Simulation summary

formula, space group, system, method, remark, result
tetragonal AlMn2Zn, P4/mmm, "(001) slab, slab: large", RPBE, -, energy of hydrogen adsorption with the revised Perdew–Burke–Ernzerhof (RPBE) functional -0.43 eV; energy of nitrogen adsorption with the revised Perdew–Burke–Ernzerhof (RPBE) functional -1.21 eV; ΔE_H* − ΔE_N* (RPBE) 0.78 eV
monoclinic tungsten diphosphide, -, (20-1) slab, RPBE, -, energy of hydrogen adsorption with the revised Perdew–Burke–Ernzerhof (RPBE) functional -0.11 eV
Ni6SnSb, Pmm2, (001) surface, RPBE, -, energy of hydrogen adsorption with the revised Perdew–Burke–Ernzerhof (RPBE) functional -0.59 eV; energy of chlorine adsorption with the revised Perdew–Burke–Ernzerhof (RPBE) functional -0.50 eV; ΔE_H* − ΔE_Cl* (RPBE) -0.09 eV
trigonal Al7Co8, P-3m1, (11-20) slab, RPBE, -, energy of hydrogen adsorption with the revised Perdew–Burke–Ernzerhof (RPBE) functional -0.64 eV; energy of nitrogen adsorption with the revised Perdew–Burke–Ernzerhof (RPBE) functional -0.46 eV; ΔE_H* − ΔE_N* (RPBE) -0.18 eV
orthorhombic Li4N3Ta, Ibca, (010) slab, RPBE, -, energy of hydrogen adsorption with the revised Perdew–Burke–Ernzerhof (RPBE) functional 0.19 eV
trigonal AlCu2O2, P-3m1, "(01-11) slab, slab: large", RPBE, -, energy of hydrogen adsorption with the revised Perdew–Burke–Ernzerhof (RPBE) functional -0.71 eV; energy of chlorine adsorption with the revised Perdew–Burke–Ernzerhof (RPBE) functional -0.40 eV; ΔE_H* − ΔE_Cl* (RPBE) -0.31 eV
trigonal As2Cu2Th, P-3m1, "(01-11) slab, slab: large", RPBE, -, energy of hydrogen adsorption with the revised Perdew–Burke–Ernzerhof (RPBE) functional 0.93 eV
tetragonal Cd2MgPd, P4/mmm, "(111) slab, slab: large", RPBE, relaxed again to a volume 10% larger than its try's, energy of hydrogen adsorption with the revised Perdew–Burke–Ernzerhof (RPBE) functional 0.11 eV; energy of adsorption of CO (GGA-RPBE) -0.51 eV; ΔE(*H) − ΔE(*CO) (GGA-RPBE) 0.62 eV
triclinic Er6I10Ir, P-1, (010) slab, RPBE, relaxed again to a b axis 7% longer than its try's, energy of hydrogen adsorption with the revised Perdew–Burke–Ernzerhof (RPBE) functional -0.49 eV
Pd2Te3, R-3m, (0001) surface, RPBE, -, energy of hydrogen adsorption with the revised Perdew–Burke–Ernzerhof (RPBE) functional 0.56 eV
hexagonal tantalum disilicide, -, "(11-21) slab, slab: large", RPBE, -, energy of hydrogen adsorption with the revised Perdew–Burke–Ernzerhof (RPBE) functional -0.19 eV
orthorhombic AuSbTl, Pna2_1, (010) slab, RPBE, relaxed again to a volume 11% larger than its try's, energy of hydrogen adsorption with the revised Perdew–Burke–Ernzerhof (RPBE) functional 0.49 eV; energy of adsorption of OH (GGA-RPBE) 0.40 eV; ΔE(*H) − ΔE(*OH) (GGA-RPBE) 0.09 eV
rhombohedral Os3PdPtRu5, R-3m, (0001) slab, RPBE, relaxed again to a volume 8% larger than its try's, energy of hydrogen adsorption with the revised Perdew–Burke–Ernzerhof (RPBE) functional -0.31 eV
hexagonal COZr2, P6_3/mmc, (0001) slab, RPBE, -, energy of hydrogen adsorption with the revised Perdew–Burke–Ernzerhof (RPBE) functional -0.99 eV
orthorhombic H3HfNi, Cmcm, (021) slab, RPBE, -, energy of hydrogen adsorption with the revised Perdew–Burke–Ernzerhof (RPBE) functional -0.13 eV
Ni5ZnTe2, I4/mmm, (001) surface, RPBE, -, energy of hydrogen adsorption with the revised Perdew–Burke–Ernzerhof (RPBE) functional 0.10 eV
monoclinic Cu2InS3, Cc, (31-1) slab, RPBE, -, energy of hydrogen adsorption with the revised Perdew–Burke–Ernzerhof (RPBE) functional -0.53 eV; energy of adsorption of OH (GGA-RPBE) 0.56 eV; ΔE(*H) − ΔE(*OH) (GGA-RPBE) -1.09 eV
hexagonal HfN4ScTi2, P6_3mc, (10-10) slab, RPBE, -, energy of hydrogen adsorption with the revised Perdew–Burke–Ernzerhof (RPBE) functional -0.77 eV
trigonal Co3Cu8Ni, P3m1, "(0001) slab, slab: large", RPBE, -, energy of hydrogen adsorption with the revised Perdew–Burke–Ernzerhof (RPBE) functional -0.17 eV; energy of sulfur adsorption with the revised Perdew–Burke–Ernzerhof (RPBE) functional -1.09 eV; ΔE_H* − ΔE_S* (RPBE) 0.92 eV
NiCuGa3, P3m1, "(11-20) surface, slab: large", RPBE, relaxed again to a volume 8% larger than its try's, energy of hydrogen adsorption with the revised Perdew–Burke–Ernzerhof (RPBE) functional 0.09 eV; energy of sulfur adsorption with the revised Perdew–Burke–Ernzerhof (RPBE) functional -0.86 eV; ΔE_H* − ΔE_S* (RPBE) 0.95 eV
trigonal Bi3La5Pt2Sb2, P-3m1, (01-14) slab, RPBE, -, energy of hydrogen adsorption with the revised Perdew–Burke–Ernzerhof (RPBE) functional -0.60 eV
orthorhombic BaGa2Se2Te2, Cccm, (011) slab, RPBE, relaxed again to a volume 11% larger than its try's, energy of hydrogen adsorption with the revised Perdew–Burke–Ernzerhof (RPBE) functional 1.22 eV
cubic NNi3Zn, Pm-3m, "(100) slab, slab: large", RPBE, -, energy of hydrogen adsorption with the revised Perdew–Burke–Ernzerhof (RPBE) functional -0.35 eV; energy of adsorption of CH3 (GGA-RPBE) 0.83 eV; ΔE(*H) − ΔE(*CH3) (GGA-RPBE) -1.19 eV
NaCl-type ruthenium monohydride, -, (111) slab, RPBE, -, energy of hydrogen adsorption with the revised Perdew–Burke–Ernzerhof (RPBE) functional -0.46 eV